First-principles data

PBEsol gives Fe4MnAl2 (R-3m) (at p = 2 GPa) a spin polarization near the Fermi level of -8.62 % and a maximum local spin moment of 2.169 μB.

HSE06+D3(BJ) predicts that HfVSe2Te2 (Cm) has a spin polarization near the Fermi level of 34.96 % and a maximum local spin moment of 1.801 μB.

HSE06 gives RuNi2Pt2Pd (I-4m2) (remark: doubtful: the cells may be in different spin or electronic states, so their differences needn't come from the stated change) a spin polarization near the Fermi level of -6.07 % and a maximum local spin moment of 1.467 μB.

r2SCAN gives Co5AlSi4 (P4/mmm) (remark: doubtful) a spin polarization near the Fermi level of 43.27 %.

HSE06 gives Ru3RhCo6 (P3m1) (+3% uniaxial strain along [1-100]) a spin polarization near the Fermi level of -11.41 % and a maximum local spin moment of 2.221 μB.

PBEsol gives GaCoF6 (R-3) a spin polarization near the Fermi level of -100 % and a maximum local spin moment of 3.111 μB.

r2SCAN gives CaV2Se4 (Pnma) a spin polarization near the Fermi level of 98.58 %.

PBEsol predicts that TmAuGe (P6_3mc) has a spin polarization near the Fermi level of -89.48 % and a maximum local spin moment of 1.407 μB.